{"compound": "orthorhombic TmAcSc2O6", "space_group": "Pmc2_1, orthorhombic", "system": "(001) surface plane", "method": "DFT (r2SCAN)", "surface energy [J/m²]": 1.3}
{"compound": "HfPt2", "space_group": "Fm-3m", "system": "(331) surface", "method": "DFT (r2SCAN)", "surface energy [J/m²]": 1.1}
{"compound": "monoclinic RbTlGa2Te3", "space_group": "P2/m, monoclinic", "system": "(11-1) surface plane", "method": "r2SCAN+rVV10", "surface energy [J/m²]": 0.3}
{"compound": "triclinic Y4Si3H4Br4F10", "space_group": "P-1, triclinic", "system": "(010) surface plane", "method": "DFT (r2SCAN)", "surface energy [J/m²]": 0.3}
{"compound": "B2 PdIn", "system": "(110) surface plane", "method": "DFT (r2SCAN)", "surface energy [J/m²]": 0.9}
{"compound": "tetragonal Li2CdSiTe4", "space_group": "I-4, tetragonal", "system": "(100) surface plane", "method": "DFT (r2SCAN)", "surface energy [J/m²]": 0.3}
{"compound": "SrIn2O4", "space_group": "Cmcm", "system": "(130) surface", "method": "DFT (r2SCAN)", "surface energy [J/m²]": 0.8}
{"compound": "Sn3W2O9", "space_group": "P-1", "system": "(010) surface", "method": "DFT (r2SCAN)", "surface energy [J/m²]": 0.2}